Relaxed structures from a DFT study of Ga on As's site near the interface of HfO2 on GaAs(110)

They can include metastable forms and reference structures, such as a clean host or a free molecule. Learned potentials proposed many of the starting structures, and made any amorphous part.

A periodic cell (As47Ga49H4Hf39O78, charge -1, net moment 1 μB), relaxed in HSE06:
217
Lattice="11.3358 0 0 0 12.0234 0 -0.0142 0.5917 27.5038" pbc="T T T"
Ga 8.216 2.274 0.112
As 1.239 0.105 0.296
As 6.901 4.376 0.279
Ga 2.826 2.046 0.411
As 1.311 4.04 0.422
Ga 8.694 10.376 0.474
Ga 8.501 6.17 0.626
As 7.329 8.323 0.646
Ga 2.654 10.157 0.572
As 1.286 8.08 0.715
Ga 2.62 6.024 0.794
Ga 5.846 0.193 2.191
As 9.808 2.183 2.192
Ga 0.011 0.233 2.402
As 4.293 2.122 2.381
Ga 5.655 4.177 2.407
As 4.303 10.252 2.367
Ga 11.302 4.094 2.461
As 4.309 6.208 2.498
Ga 5.683 8.243 2.497
As 9.944 6.147 2.559
As 9.951 10.254 2.55
Ga 11.248 8.207 2.705
As 7.068 0.177 4.344
Ga 8.505 2.167 4.307
As 1.421 0.223 4.419
Ga 2.92 2.169 4.414
As 1.456 4.159 4.404
As 7.065 4.155 4.417
Ga 2.865 10.255 4.406
Ga 2.852 6.19 4.496
Ga 8.457 6.163 4.503
As 7.08 8.2 4.491
Ga 8.475 10.22 4.498
As 1.47 8.221 4.551
As 9.917 2.194 6.334
Ga 5.672 0.2 6.372
Ga 11.325 0.185 6.442
As 4.246 2.18 6.438
Ga 0.018 4.192 6.401
As 9.933 6.203 6.448
As 4.244 10.224 6.436
Ga 5.678 4.167 6.461
As 4.27 6.186 6.494
Ga 0.012 8.206 6.529
Ga 5.656 8.214 6.487
As 9.916 10.201 6.476
As 7.097 0.193 8.371
Ga 8.505 2.217 8.358
As 1.453 4.172 8.366
Ga 2.801 10.232 8.447
As 1.369 0.188 8.456
Ga 2.877 2.132 8.489
As 7.1 4.221 8.456
Ga 2.854 6.177 8.517
Ga 8.518 6.206 8.452
As 1.439 8.185 8.512
As 7.087 8.222 8.479
Ga 8.528 10.209 8.508
As 9.973 2.219 10.337
Ga 5.606 4.136 10.443
Ga 0.084 4.203 10.371
Ga 5.648 12.175 10.36
Ga 4.174 2.217 10.496
As 4.278 6.218 10.523
As 9.934 6.181 10.457
Ga 0.044 8.154 10.536
Ga 5.626 8.248 10.46
As 4.168 10.225 10.475
As 9.983 10.179 10.519
Ga 0.025 12.224 10.545
As 7.277 12.203 12.203
Ga 8.488 2.308 12.254
As 1.546 4.122 12.336
As 7.036 4.232 12.443
Ga 8.395 6.231 12.374
As 7.013 8.241 12.461
Ga 8.557 10.127 12.513
Ga 2.714 10.217 12.511
Ga 2.987 2.042 12.601
Ga 2.966 6.119 12.631
As 1.456 8.107 12.573
As 1.336 12.231 12.678
Ga 5.684 12.128 13.946
Ga 0 4.498 14.136
As 10.014 2.336 14.213
As 9.683 6.251 14.42
Ga 11.189 8.197 14.424
As 4.163 10.249 14.411
Ga 5.704 4.157 14.527
Ga 5.635 8.249 14.516
Ga 11.105 12.212 14.634
As 4.35 2.062 14.65
As 9.777 10.175 14.7
As 4.286 6.18 14.756
H 8.951 2.407 15.292
O 1.138 5.037 15.453
O 6.492 11.681 15.612
H 6.591 8.465 15.739
O 7.025 4.136 15.98
O 0.42 8.027 16.327
O 0.084 0.726 16.526
Hf 4.379 11.953 16.62
Hf 8.335 5.611 16.733
Hf 1.583 6.261 16.813
O 8.665 7.9 17.221
O 9.072 3.818 17.315
Hf 10.242 9.07 17.326
O 6.542 6.308 17.445
Hf 7.233 11.606 17.394
O 3.091 1.197 17.501
O 5.877 1.192 17.496
O 2.74 10.768 17.485
Hf 10.4 2.329 17.63
Hf 6.934 2.868 17.631
O 3.252 7.501 17.639
O 8.548 1.309 17.712
O 2.908 4.926 17.702
O 5.381 10.519 17.786
O 8.982 10.657 17.83
O 5.108 3.789 17.882
Hf 4.647 5.953 18.006
O 0.274 5.569 18.073
Hf 1.306 12.208 18.066
O 1.089 2.478 18.207
Hf 3.217 3.037 18.385
Hf 3.709 9.313 18.474
O 8.732 5.956 18.739
O 0.067 10.44 18.68
Hf 7.435 7.571 18.925
O 10.828 0.96 19.137
O 10.632 7.956 19.064
O 5.286 7.76 19.236
O 7.268 11.795 19.504
Hf 10.558 5.945 19.644
Hf 9.338 11.721 19.593
O 7.165 3.229 19.669
O 10.429 3.485 19.683
O 2.156 9.088 19.867
O 7.674 9.273 19.889
O 1.936 0.688 19.997
O 4.91 5.242 19.993
O 4.344 2.154 20.055
O 2.26 3.764 20.051
O 4.21 10.369 20.22
Hf 0.726 2.427 20.43
Hf 0.164 9.175 20.372
Hf 6.282 10.488 20.648
O 7.254 6.818 20.826
Hf 8.787 3.407 20.931
O 8.944 1.268 20.977
Hf 5.532 3.467 20.97
O 0.673 6.385 21.055
O 10.124 10.615 21.083
Hf 3.496 0.601 21.247
O 9.408 5.299 21.234
Hf 5.266 6.819 21.248
O 3.295 7.076 21.455
Hf 2.276 5.17 21.565
O 5.425 12.11 21.619
O 10.057 8.058 21.684
Hf 3.123 9.171 21.741
O 5.287 8.837 21.884
O 0.166 1.298 22.084
O 0.909 3.7 22.114
O 7.223 4.335 22.121
O 1.142 8.926 22.23
O 4.109 4.274 22.254
O 7.527 10.853 22.348
O 2.895 1.868 22.598
Hf 8.175 6.264 22.582
O 3.058 11.067 22.564
O 5.932 2.32 22.716
Hf 9.198 9.585 22.738
Hf 9.673 0.907 22.866
O 9.321 2.997 22.857
Hf 0.2 7.253 23.059
O 5.877 6.515 23.175
O 7.745 8.273 23.335
O 1.783 5.904 23.382
Hf 6.262 12.275 23.407
O 9.986 6.068 23.624
Hf 0.956 2.416 23.739
O 10.029 11.152 23.795
Hf 5.807 8.653 23.912
O 7.915 1.142 24.042
Hf 4.227 3.039 23.969
Hf 7.6 3.185 24.01
O 3.532 8.848 23.951
O 10.256 8.609 24.178
O 5.543 10.606 24.307
O 4.594 0.951 24.488
O 7.813 5.324 24.48
O 10.724 1.45 24.609
Hf 3.42 11.376 24.555
O 1.723 12.434 24.669
O 2.423 3.227 24.83
O 4.009 5.041 24.794
O 0.183 4.235 24.89
O 5.924 3.54 25.014
Hf 5.819 5.684 25.193
O 0.88 7.285 25.165
Hf 2.031 5.256 25.285
O 0.955 9.876 25.334
Hf 9.818 5.095 25.378
Hf 11.307 11.673 25.397
O 5.693 7.622 25.557
Hf 2.543 8.543 25.674
O 8.818 3.381 25.786
Hf 10.729 8.579 26.082
O 3.413 10.318 26.312
O 3.106 6.774 26.418
O 9.735 6.792 26.564
O 10.006 10.433 26.592
H 3.866 2.608 26.753
H 6.421 8.87 26.95
As 7.038 0.709 27.494

A periodic cell (As47Ga49H4Hf39O78, charge -2), relaxed in HSE06:
217
Lattice="11.3358 0 0 0 12.0234 0 -0.0142 0.5917 27.5038" pbc="T T T"
Ga 8.226 2.273 0.115
As 1.239 0.105 0.296
As 6.906 4.376 0.277
Ga 2.829 2.046 0.416
As 1.31 4.04 0.419
Ga 8.699 10.377 0.476
Ga 8.507 6.169 0.629
As 7.333 8.322 0.647
Ga 2.658 10.158 0.574
As 1.287 8.08 0.711
Ga 2.622 6.023 0.794
Ga 5.851 0.19 2.197
As 9.812 2.18 2.194
Ga 0.017 0.23 2.409
As 4.293 2.117 2.388
Ga 5.66 4.17 2.41
As 4.304 10.25 2.369
Ga 11.309 4.089 2.469
As 4.312 6.201 2.496
Ga 5.683 8.241 2.5
As 9.946 6.143 2.562
As 9.953 10.25 2.551
Ga 11.252 8.202 2.71
As 7.065 0.172 4.35
Ga 8.506 2.159 4.316
As 1.425 0.218 4.425
Ga 2.933 2.16 4.439
As 1.46 4.149 4.412
As 7.063 4.147 4.421
Ga 2.87 10.25 4.419
Ga 2.86 6.178 4.503
Ga 8.45 6.161 4.507
As 1.481 8.209 4.548
As 7.074 8.197 4.493
Ga 8.475 10.215 4.503
As 9.918 2.184 6.337
Ga 5.683 0.194 6.401
Ga 0.004 4.191 6.405
As 9.922 6.198 6.447
As 4.244 10.22 6.447
Ga 11.328 0.173 6.456
As 4.238 2.168 6.474
Ga 5.675 4.149 6.475
As 4.27 6.174 6.503
Ga 0.022 8.19 6.527
Ga 5.652 8.207 6.5
As 9.935 10.177 6.462
Ga 8.492 2.185 8.361
As 1.428 4.18 8.366
As 7.129 12.164 8.374
As 1.372 0.191 8.464
As 7.093 4.197 8.468
Ga 2.847 6.171 8.532
Ga 8.5 6.188 8.455
As 1.444 8.182 8.511
As 7.081 8.204 8.489
Ga 2.808 10.233 8.477
Ga 8.542 10.182 8.492
Ga 2.86 2.165 8.556
Ga 5.631 0.253 10.337
As 9.963 2.209 10.343
Ga 5.564 4.101 10.45
Ga 0.063 4.202 10.377
Ga 4.212 2.152 10.511
As 4.277 6.203 10.533
As 9.918 6.175 10.459
Ga 0.041 8.144 10.533
Ga 5.592 8.244 10.465
As 4.207 10.235 10.473
As 9.984 10.158 10.518
Ga 0.016 12.211 10.547
As 7.289 12.164 12.194
Ga 8.472 2.275 12.262
As 1.483 4.144 12.372
As 7.027 4.211 12.443
Ga 8.37 6.219 12.372
Ga 2.951 2.105 12.541
As 7.002 8.232 12.459
Ga 8.554 10.119 12.515
Ga 2.726 10.233 12.479
Ga 2.941 6.117 12.628
As 1.457 8.121 12.572
As 1.338 12.245 12.671
Ga 5.681 12.13 13.919
As 9.996 2.333 14.236
Ga 11.281 4.52 14.155
As 9.65 6.282 14.432
Ga 11.191 8.207 14.421
As 4.151 10.252 14.408
Ga 5.69 4.141 14.521
Ga 5.623 8.25 14.511
As 4.329 2.052 14.627
Ga 11.108 12.206 14.612
As 9.775 10.174 14.716
As 4.275 6.173 14.761
H 8.906 2.36 15.289
O 1.097 5.022 15.48
O 6.486 11.693 15.607
H 6.568 8.464 15.746
O 7.021 4.135 15.986
O 0.425 8.02 16.333
O 0.091 0.719 16.524
Hf 4.383 11.966 16.594
Hf 8.331 5.604 16.726
Hf 1.588 6.264 16.804
O 8.664 7.917 17.229
O 9.078 3.816 17.312
Hf 10.246 9.079 17.313
O 6.547 6.312 17.448
Hf 7.228 11.601 17.383
O 3.097 1.199 17.504
O 5.883 1.193 17.497
O 2.741 10.773 17.478
Hf 10.407 2.322 17.598
Hf 6.939 2.867 17.628
O 3.26 7.508 17.641
O 8.555 1.306 17.716
O 2.917 4.927 17.696
O 5.385 10.521 17.779
O 8.98 10.659 17.834
O 5.116 3.79 17.892
Hf 4.649 5.96 17.996
O 0.306 5.585 18.101
Hf 1.313 12.212 18.059
O 1.092 2.485 18.2
Hf 3.223 3.041 18.378
Hf 3.716 9.325 18.462
O 8.741 5.96 18.734
O 0.069 10.449 18.676
Hf 7.444 7.576 18.918
O 10.832 0.973 19.13
O 10.634 7.966 19.065
O 5.292 7.766 19.237
O 7.268 11.8 19.501
Hf 10.562 5.956 19.646
Hf 9.339 11.735 19.579
O 7.17 3.235 19.67
O 10.435 3.5 19.688
O 2.159 9.098 19.863
O 7.674 9.273 19.899
O 1.938 0.693 19.995
O 2.267 3.767 20.047
O 4.907 5.247 19.995
O 4.349 2.156 20.059
O 4.213 10.377 20.213
Hf 0.727 2.436 20.417
Hf 0.165 9.188 20.364
Hf 6.285 10.495 20.643
O 7.259 6.819 20.824
Hf 8.793 3.414 20.925
O 8.945 1.277 20.973
Hf 5.535 3.474 20.966
O 0.676 6.387 21.064
O 10.122 10.627 21.077
Hf 3.498 0.606 21.242
O 9.41 5.307 21.238
Hf 5.271 6.83 21.237
O 3.298 7.082 21.454
Hf 2.282 5.173 21.561
O 5.425 12.112 21.622
O 10.061 8.065 21.681
Hf 3.124 9.177 21.733
O 5.286 8.845 21.883
O 0.169 1.304 22.075
O 0.917 3.704 22.111
O 7.226 4.339 22.122
O 1.144 8.932 22.226
O 4.11 4.272 22.256
O 7.531 10.86 22.346
O 2.899 1.868 22.599
Hf 8.176 6.269 22.58
O 3.059 11.07 22.56
O 5.936 2.323 22.714
Hf 9.2 9.591 22.732
Hf 9.678 0.91 22.858
O 9.327 3.001 22.853
Hf 0.204 7.258 23.054
O 5.879 6.52 23.17
O 7.747 8.279 23.332
O 1.791 5.908 23.381
Hf 6.266 12.278 23.406
O 9.989 6.075 23.624
Hf 0.963 2.418 23.731
O 10.034 11.156 23.79
Hf 5.807 8.654 23.908
O 7.921 1.146 24.037
Hf 4.231 3.039 23.968
Hf 7.606 3.188 24.005
O 3.534 8.857 23.952
O 10.258 8.615 24.174
O 5.548 10.608 24.306
O 4.597 0.951 24.487
O 7.816 5.327 24.478
O 10.73 1.452 24.602
Hf 3.424 11.374 24.551
O 1.728 12.434 24.664
O 2.426 3.229 24.827
O 4.014 5.041 24.796
O 0.187 4.239 24.885
O 5.93 3.541 25.012
Hf 5.825 5.685 25.191
O 0.883 7.289 25.16
Hf 2.035 5.258 25.283
O 0.958 9.88 25.33
Hf 9.823 5.098 25.376
Hf 11.311 11.677 25.394
O 5.695 7.623 25.553
Hf 2.544 8.546 25.675
O 8.824 3.384 25.781
Hf 10.731 8.582 26.078
O 3.416 10.32 26.31
O 3.107 6.775 26.414
O 9.739 6.795 26.56
O 10.009 10.436 26.586
H 3.866 2.609 26.752
H 6.429 8.869 26.948
As 7.044 0.709 27.493

A periodic cell (As95Ga97H8Hf78O156, charge +2), relaxed in HSE06:
434
Lattice="11.3358 12.0234 0 -11.3358 12.0234 0 -0.0142 0.5917 27.5038" pbc="T T T"
As -4.29 12.135 0.005
Ga -3.129 14.292 0.11
Ga 8.206 14.292 0.104
As -10.082 12.13 0.303
As 1.247 12.13 0.305
As -4.437 16.395 0.286
As 6.901 16.394 0.288
As 1.33 4.039 0.438
Ga -8.508 14.07 0.43
Ga 2.83 14.07 0.434
As 1.322 16.061 0.438
Ga -2.643 10.369 0.476
Ga 8.695 10.374 0.47
Ga -2.83 6.16 0.629
As 7.335 8.319 0.647
Ga -8.675 10.153 0.572
Ga 2.659 10.155 0.569
Ga -2.834 18.188 0.626
As 1.296 8.077 0.722
As -4.001 8.313 0.652
As 1.293 20.103 0.721
Ga 2.633 6.026 0.794
Ga 2.626 18.047 0.798
As -1.521 2.178 2.191
Ga -5.485 12.208 2.204
Ga 5.846 12.218 2.193
As -1.528 14.202 2.197
Ga 0.016 0.233 2.395
As -7.022 10.244 2.371
As 4.309 10.253 2.37
Ga 0.014 12.257 2.401
As -7.026 14.149 2.407
As 4.295 14.146 2.417
Ga -5.673 16.209 2.411
Ga 5.658 16.197 2.41
Ga -0.031 4.088 2.451
As 4.326 6.22 2.499
Ga -5.636 8.238 2.501
Ga 5.703 8.255 2.498
Ga -0.032 16.109 2.459
As 4.319 18.232 2.502
As -1.373 22.278 2.548
As -1.381 6.142 2.562
As -1.379 10.254 2.553
As -1.384 18.165 2.558
Ga -0.085 8.206 2.696
Ga -0.085 20.226 2.697
As 7.081 12.206 4.347
Ga -2.817 14.189 4.309
Ga 8.516 14.189 4.293
As 1.472 4.169 4.403
Ga -8.465 10.239 4.392
Ga 2.864 10.258 4.395
As -9.894 12.243 4.424
As -4.254 12.203 4.36
As 1.422 12.25 4.43
Ga -8.42 14.195 4.411
Ga 2.914 14.192 4.442
As -4.252 16.184 4.419
As 1.456 16.182 4.41
As 7.079 16.178 4.419
Ga -2.866 6.159 4.496
Ga 2.857 6.209 4.471
As -4.229 8.203 4.495
As 1.468 8.226 4.55
As 7.112 8.212 4.492
Ga -2.837 10.227 4.503
Ga 8.502 10.238 4.495
Ga -2.859 18.192 4.497
Ga 2.854 18.21 4.481
As 1.47 20.237 4.549
As -1.402 2.196 6.338
Ga 0.019 0.198 6.432
Ga 0.012 4.202 6.366
As -7.074 10.206 6.419
As 4.251 10.228 6.422
Ga -5.616 12.164 6.395
Ga 5.687 12.212 6.362
As -6.997 14.207 6.442
As -1.429 14.219 6.357
Ga 0.02 16.205 6.398
Ga 5.681 16.199 6.439
As -1.403 6.204 6.463
As 4.285 6.213 6.47
Ga -5.657 8.197 6.473
Ga 0.014 8.216 6.519
Ga 5.68 8.237 6.466
As -1.398 10.217 6.491
Ga 0.011 12.23 6.455
As 4.271 14.202 6.472
Ga -5.624 16.251 6.451
As -1.403 18.214 6.462
As 4.277 18.211 6.481
Ga 0.02 20.22 6.52
As -1.382 22.233 6.485
Ga -8.716 14.22 8.103
Ga 8.494 14.219 8.33
As 1.446 4.268 8.399
Ga -8.461 10.187 8.438
Ga 2.84 10.243 8.439
As -4.24 12.189 8.419
As 7.109 12.199 8.359
Ga -2.845 14.217 8.378
As 1.457 16.221 8.379
Ga -2.834 6.197 8.454
Ga 2.898 6.262 8.48
As -4.239 8.214 8.473
As 1.445 8.215 8.502
As 7.1 8.229 8.463
Ga -2.792 10.199 8.509
Ga 8.545 10.211 8.488
As -9.915 12.182 8.527
As 1.405 12.223 8.487
Ga 2.846 14.201 8.468
As -4.27 16.228 8.485
As 7.083 16.218 8.45
Ga -2.831 18.229 8.454
Ga 2.873 18.215 8.493
As 1.456 20.217 8.499
As -1.399 2.217 10.328
Ga 5.675 12.229 10.34
As -1.356 14.234 10.335
Ga -0.005 4.202 10.352
Ga 5.666 8.331 10.445
Ga -5.676 12.103 10.412
Ga 0.073 16.23 10.367
Ga 5.625 16.201 10.442
Ga -5.778 16.367 10.447
As -1.372 18.224 10.419
As -1.415 6.2 10.452
As 4.242 6.349 10.532
Ga -5.673 8.194 10.459
Ga 0.072 8.151 10.526
As -7.139 10.156 10.485
As -1.318 10.161 10.504
As 4.193 10.275 10.469
Ga 0.034 12.217 10.547
Ga 11.304 12.238 10.545
As 4.232 14.197 10.487
As 4.258 18.222 10.524
Ga 0.075 20.188 10.515
As -1.339 22.193 10.498
Ga -6.551 14.211 11.259
As -3.963 12.127 12.211
As 7.278 12.203 12.205
As 1.48 4.283 12.309
Ga -2.808 14.302 12.267
Ga 8.472 14.321 12.262
As 1.526 16.203 12.333
Ga -2.877 18.315 12.326
Ga -2.958 6.214 12.364
As 7.034 8.258 12.445
As 7.012 16.231 12.448
As -4.215 16.283 12.38
As -4.302 8.237 12.464
Ga -2.685 10.071 12.521
Ga 8.571 10.145 12.487
Ga -8.598 10.184 12.493
Ga 2.742 10.239 12.5
As 1.446 8.146 12.583
Ga 2.912 14.166 12.592
As 1.44 20.138 12.574
Ga 3.002 6.224 12.674
As -10.072 12.165 12.677
As 1.361 12.25 12.652
Ga 2.975 18.169 12.652
Ga -8.906 14.232 13.041
Ga -5.597 11.879 13.893
Ga 5.684 12.12 13.944
As -6.765 14.159 14.034
As -1.33 2.378 14.199
Ga -0.046 4.561 14.176
As -1.309 14.383 14.214
Ga -0.001 16.541 14.152
As -1.692 6.289 14.424
Ga -0.145 8.217 14.449
As -7.217 10.182 14.435
As 4.163 10.252 14.411
Ga -5.532 16.353 14.443
As -1.659 18.283 14.408
Ga -0.156 20.232 14.437
Ga -5.681 8.203 14.518
Ga 5.673 8.299 14.509
Ga 5.688 16.182 14.548
Ga -0.202 12.25 14.645
As 4.343 14.091 14.574
As -1.528 10.211 14.711
Ga 11.009 12.226 14.684
As -1.598 22.198 14.69
As 4.319 6.234 14.758
As 4.283 18.198 14.759
H -2.36 14.454 15.299
H 8.963 14.509 15.289
O 1.186 5.079 15.407
O 1.156 17.096 15.439
O -4.92 11.664 15.625
O 6.482 11.698 15.607
H -4.741 8.484 15.736
H 6.636 8.49 15.726
O -4.315 16.169 15.925
O 7.009 16.158 15.975
O 0.403 8.022 16.332
O 0.405 20.064 16.32
O 0.05 0.74 16.515
O 0.084 12.772 16.518
Hf -6.938 11.881 16.642
Hf 4.363 11.947 16.631
Hf -3.001 17.668 16.746
Hf -3.024 5.626 16.755
Hf 1.556 6.257 16.845
Hf 1.561 18.288 16.843
O -2.682 7.906 17.227
O -2.675 19.91 17.217
O -2.298 3.822 17.325
O -8.255 13.271 17.296
O -2.293 15.859 17.311
Hf -1.1 21.093 17.349
O -4.814 6.315 17.447
Hf -1.099 9.07 17.352
Hf 7.222 11.609 17.397
Hf -4.069 11.659 17.399
O -5.488 13.246 17.428
O -4.807 18.32 17.433
O -8.574 10.782 17.508
O 2.73 10.772 17.491
O 3.071 13.233 17.475
O 5.854 13.221 17.481
O 3.224 7.488 17.632
O -2.823 13.362 17.645
Hf -4.419 14.92 17.605
Hf 6.916 14.894 17.64
O 3.232 19.519 17.649
Hf -0.96 2.352 17.677
O 2.884 4.918 17.707
O 8.534 13.338 17.716
Hf -0.948 14.38 17.658
O 2.887 16.952 17.715
O -5.963 10.534 17.816
O 5.364 10.52 17.77
O -2.35 10.677 17.816
O 8.976 10.662 17.818
O -6.257 15.817 17.82
O 5.087 15.817 17.872
O 0.209 5.531 18.034
Hf 4.633 5.944 18.015
Hf -10.033 12.22 18.036
Hf 4.633 17.969 18.031
Hf 1.292 12.213 18.069
O 0.221 17.58 18.056
O 1.087 2.464 18.191
O 1.073 14.502 18.216
Hf -8.131 15.041 18.37
Hf 3.201 15.057 18.398
Hf -7.637 9.291 18.513
Hf 3.696 9.303 18.482
O -2.626 5.965 18.749
O 0.048 10.431 18.698
O 0.076 22.461 18.664
O -2.621 17.989 18.751
Hf -3.918 7.583 18.941
Hf -3.928 19.595 18.938
O -0.504 0.946 19.139
O -0.7 7.941 19.062
O -0.538 12.97 19.123
O -0.703 19.983 19.065
O 5.267 7.749 19.227
O -6.062 7.778 19.242
O -4.071 11.8 19.477
O 7.252 11.793 19.496
Hf -0.792 5.935 19.646
Hf -1.992 11.688 19.627
Hf 9.324 11.722 19.598
O -4.185 15.246 19.648
O -0.914 3.464 19.675
O 7.151 15.248 19.672
O -0.926 15.49 19.675
Hf -0.793 17.975 19.658
O 2.152 9.08 19.869
O -3.64 9.293 19.881
O 7.667 9.278 19.873
O -9.362 12.727 19.939
O 2.153 21.108 19.877
O 2.25 3.754 20.042
O 1.926 12.719 19.992
O -6.99 14.169 20.016
O -6.414 17.251 19.972
O 4.913 17.269 19.995
O 4.333 14.179 20.052
O 2.243 15.787 20.059
O -7.131 10.367 20.238
O 4.209 10.357 20.218
Hf 0.729 2.412 20.437
Hf 0.166 9.152 20.39
Hf 0.714 14.448 20.448
Hf 0.162 21.203 20.381
Hf -5.055 10.485 20.65
Hf 6.275 10.483 20.659
O -4.09 6.834 20.836
O -4.096 18.847 20.831
Hf -2.562 3.401 20.938
Hf -2.568 15.42 20.931
O 0.667 6.381 21.038
O -2.396 13.273 20.979
O 8.94 13.286 20.975
Hf -5.811 15.475 20.963
Hf 5.523 15.484 20.982
O -1.197 10.599 21.108
O 0.668 18.406 21.053
O -1.217 22.637 21.078
O -1.934 5.291 21.227
Hf -7.834 12.613 21.238
O -1.938 17.31 21.231
Hf 5.252 6.789 21.265
Hf 3.486 12.622 21.252
Hf 5.258 18.834 21.274
O 3.285 7.063 21.445
O 3.289 19.099 21.461
Hf 2.26 5.161 21.561
O -5.901 12.12 21.599
O 5.417 12.11 21.617
Hf 2.265 17.191 21.576
O -1.283 8.047 21.693
Hf 3.126 9.162 21.748
O -1.278 20.081 21.68
Hf -8.215 9.169 21.765
O -6.045 8.834 21.89
O 5.285 8.818 21.881
O 0.171 1.281 22.08
O 0.896 3.69 22.111
O 0.159 13.316 22.092
O 0.897 15.719 22.124
O -4.126 16.356 22.11
O 7.218 16.359 22.122
O 1.145 8.91 22.237
O -7.225 16.309 22.234
O 1.137 20.95 22.236
O -3.809 10.849 22.337
O 7.523 10.848 22.346
O 4.105 16.303 22.255
Hf -3.163 6.262 22.589
O -8.279 11.074 22.567
O 3.053 11.062 22.564
O -8.439 13.896 22.573
O 2.891 13.893 22.599
Hf -3.17 18.282 22.586
O -5.41 14.342 22.71
O 5.926 14.343 22.718
Hf -2.142 21.603 22.742
Hf -2.139 9.576 22.755
O -2.021 2.992 22.857
Hf -1.669 12.926 22.88
Hf 9.671 12.926 22.869
O -2.03 15.013 22.854
Hf 0.197 7.244 23.069
Hf 0.194 19.275 23.066
O -5.461 6.512 23.189
O -5.462 18.53 23.184
O -3.592 8.268 23.347
O -3.592 20.289 23.333
O 1.773 5.89 23.378
Hf -5.08 12.276 23.403
Hf 6.255 12.274 23.409
O 1.774 17.924 23.389
O -1.352 6.054 23.623
O -1.356 18.086 23.621
Hf 0.956 2.408 23.744
O -1.316 11.146 23.811
Hf 0.952 14.434 23.754
O -1.307 23.171 23.796
Hf 5.806 8.65 23.913
Hf -5.528 8.654 23.923
O 3.532 8.836 23.947
O -7.806 8.848 23.951
O -3.432 13.162 24.05
O 7.911 13.161 24.041
Hf -7.112 15.067 23.957
Hf 4.222 15.063 23.976
Hf -3.744 15.207 24.016
Hf 7.595 15.206 24.016
O -1.078 8.598 24.188
O -1.085 20.628 24.183
O -5.797 10.61 24.304
O 5.534 10.604 24.302
O -3.526 5.32 24.485
O -6.747 12.98 24.48
O 4.59 12.975 24.491
O -3.53 17.341 24.48
O -0.616 1.447 24.607
Hf -7.918 11.381 24.561
Hf 3.416 11.377 24.557
O -0.619 13.47 24.618
O -9.617 12.437 24.668
O 1.716 12.432 24.673
O 2.426 3.217 24.832
O 4.002 5.043 24.779
O 2.421 15.244 24.844
O 4.004 17.064 24.797
O 0.184 4.229 24.902
O 0.179 16.256 24.902
O -5.423 15.561 25.014
O 5.92 15.561 25.02
O 0.884 7.276 25.169
Hf -5.526 17.707 25.197
Hf 5.814 17.706 25.202
O 0.878 19.309 25.171
Hf 2.029 5.251 25.285
O 0.954 9.869 25.343
Hf 2.027 17.276 25.293
O 0.954 21.898 25.34
Hf -1.521 5.088 25.381
Hf -0.032 11.667 25.405
Hf -1.525 17.115 25.378
Hf -0.033 23.692 25.396
O -5.649 7.623 25.566
O 5.693 7.622 25.56
Hf 2.548 8.538 25.672
Hf 2.544 20.564 25.677
O -2.522 3.374 25.791
O -2.527 15.402 25.791
Hf -0.602 8.572 26.092
Hf -0.606 20.598 26.085
O -7.923 10.317 26.316
O 3.412 10.314 26.312
O 3.111 6.767 26.421
O 3.103 18.795 26.424
O -1.597 6.78 26.573
O -1.328 10.425 26.606
O -1.603 18.809 26.569
O -1.328 22.458 26.598
H -7.445 14.642 26.795
H 3.886 14.638 26.792
H -4.916 8.847 26.962
H 6.42 8.859 26.956
As 7.033 12.729 27.501
